crystal; theory; result
the gas-phase ligand exchange SiCl(CH3)3 + Zn(C2H5)2 → Si(CH2CH3)(CH3)3 + Zn(C2H5)Cl; ωB97X-D3(BJ); "Si-Cl distance (reacting bond in the first reactant) 2.08 Å; Si-Cl Mayer bond order (reacting bond in the first reactant) 1.09; Hirshfeld charge on the Si in the first reactant 0.39 e; Zn-C distance (reacting bond in the second reactant) 1.96 Å; Zn-C Mayer bond order (reacting bond in the second reactant) 0.97; Hirshfeld charge on the Zn in the second reactant 0.48 e"
gaseous SiCl4; PBE0-D3(BJ); "Si-Cl distance (centre to ligand) 2.022 Å; intrinsic atomic orbital charge on the central Si 1.13 e; Bader charge on the central Si 2.96 e"